r2SCAN with HSE06's shift predicts that amorphous AgTe (atomic ratio Ag:Te = 14:86) (remark: a learned potential made the glass) has a refractive index at 1550 nm of 5.500.